Q: What does AM05 give for a neutral Hf-on-Ni antisite in HfNi2As2 (P-3m1) (30-atom cell)?
A: The near-Fermi-level density of states (DOS, window half-width ≈ 0.4 eV) is 0.505 states/eV per atom.

Task: estimate the r²SCAN result for a neutral missing nitrogen atom (site 6 of 7) in InGa7N7As (No. 6) (32-atom cell).
Answer: near-Fermi-level density of states (DOS, window half-width ≈ 0.4 eV) 0.082 states/eV per atom

Q: What does r²SCAN give for a rhodium atom occupying a magnesium lattice site (site 1 of 2) in Mg2SiO4 (No. 164) (1 in 12)?
A: The unit-cell edge length a is 5.954 angstrom, the c lattice constant is 4.772 angstrom, the doped-site bond distance d_avg, averaged over the 6 nearest neighbours is 2.252 angstrom and the volume change per atom is 0.934 %.

Task: estimate the r2SCAN+SOC result for neutral gallium on the gold site (site 2 of 4) in Au4Ga3Sn3 intermetallic (No. 156) (40-atom cell, from the pure elements) (remark: doubtful: it includes the strain energy of another functional's geometry).
Answer: defect formation enthalpy ΔHf 0.74 eV

Task: estimate the GGA-PBEsol result for Hf6MoAl (I4/mmm).
Answer: atomic volume 19.7 Å3/atom

Task: estimate the GGA-PBEsol result for a (110)-oriented slab of CrMnIrSi (chromium manganese iridium silicide) (about 8 Å thick, with Nb for the outermost Cr) (remark: doubtful).
Answer: mean nearest-neighbor separation 2.479 angstrom, thickness t measured between outermost atomic centres 6.502 angstrom and nearest-neighbor distance between a substituted site and the rest of the film 2.583 angstrom

Task: estimate the r²SCAN result for the (110) surface of V8Au (I4/mmm) (6.3 Å film).
Answer: mean nearest-neighbor separation 2.542 angstrom, z_max − z_min of the slab's atomic positions 4.441 angstrom and minimum nearest-neighbour distance 2.506 angstrom

Task: estimate the PET-MAD-S 1.6 (machine-learned potential) result for neutral palladium on the zirconium site in ZrPtPd2 intermetallic (No. 123) (32-atom cell, from the pure elements).
Answer: defect formation enthalpy ΔHf 2.65 eV

Task: estimate the HSE result for the (100) surface of Pt6Ag5 intermetallic (No. 12) (7.4 Å film).
Answer: near-Fermi-level density of states (DOS, window half-width ≈ 0.2 eV) 0.480 states/eV per atom

Q: What does vdW-DF-cx give for a (100)-oriented slab of HfNb2Si2 (hafnium niobium silicide) (about 10 Å thick (on the ordered crystal's own axes), with Ta for the outermost Nb)?
A: The workfunction is 4.05 eV.

Q: What does LDA give for a chlorine atom occupying a fluorine lattice site in Cs4HF3 (No. 221) (1 in 12) (remark: doubtful: it includes the strain energy of another functional's geometry)?
A: The ΔE_sub is 1.82 eV.

Task: estimate the r²SCAN result for the (10-11) surface of YFe6Si6 (yttrium iron silicide) (No. 191) (7.4 Å film).
Answer: workfunction 4.65 eV

Q: What does r²SCAN give for Ni substituting for Ta in alpha-Ta2C (P-3m1) (1 in 18)?
A: The unit-cell edge length a is 3.098 angstrom, the c lattice constant is 4.920 angstrom, the doped-site bond distance d_avg, averaged over the 3 nearest neighbours is 2.159 angstrom and the volume change per atom is -1.229 %.

Q: What does rev-vdW-DF2 give for a two-dimensional (2D) nanosheet of Zr2TaSe5Te (No. 8) (1 layer) (remark: doubtful: it includes the strain energy of another functional's geometry)?
A: The formation energy per atom is -1.01 eV atom⁻¹.

Q: What does BEEF-vdW give for the (100) surface of SrAgZn2In intermetallic (No. 44) (8.6 Å film)?
A: The near-Fermi-level density of states (DOS, window half-width ≈ 0.2 eV) is 0.587 states/eV per atom.

Q: What does r²SCAN give for a neutral iridium interstitial in Sr2ScIr4Ge3 (strontium scandium iridium germanide) (No. 115) (30-atom cell)?
A: The near-Fermi-level density of states (DOS, window half-width ≈ 0.4 eV) is 0.399 states/eV per atom.

Q: What does HSE03 give for a neutral missing silicon atom in Co9B2Si4 (No. 121) (30-atom cell)?
A: The near-Fermi-level density of states (DOS, window half-width ≈ 0.4 eV) is 0.226 states/eV per atom, the degree of spin polarisation around EF is 1.38 %, the total spin moment ms of the cell is 19.98 μB and the largest on-site spin moment is 1.749 μB.

Q: What does HSEsol give for AuZn5 intermetallic (No. 11)?
A: The calculated band gap is 0.00 eV.

Q: What does BEEF-vdW give for a titanium atom occupying an antimony lattice site (site 2 of 4) in a sheet of In2Sb4Se4Te5 (1 in 8) (remark: doubtful)?
A: The workfunction is 4.66 eV.

Q: What does HSE give for a neutral missing silicon atom (next to 4 Ir and 5 Ni) in IrNi3Si2 (iridium nickel silicide) (No. 26) (24-atom cell, from the pure elements) (remark: doubtful: it includes the strain energy of another functional's geometry)?
A: The defect formation enthalpy ΔHf is 3.74 eV.

Q: What does r2SCAN+D3(BJ) give for a neutral missing bromine atom in TaOCl2Br (No. 12) (30-atom cell, from the pure elements)?
A: The defect formation enthalpy ΔHf is 2.65 eV.

Task: estimate the HSE result for a zinc atom occupying a copper lattice site in AgCu2I4 (silver copper iodide) (No. 111) (1 in 8) (remark: doubtful: it includes the strain energy of another functional's geometry).
Answer: ΔE_sub -1.71 eV

Q: What does PET-OMat-S+D3(BJ) (machine-learned potential) give for a rhodium atom occupying a silicon lattice site in CdI2-type SiS2 (No. 164) (1 in 9)?
A: The ΔE_sub is 0.56 eV.

Q: What does SCAN+rVV10 give for Na2BaSiSe4 (100) (No. 121) (11.1 Å film) (remark: doubtful: it includes the strain energy of another functional's geometry)?
A: The surface energy is 0.44 J m-2.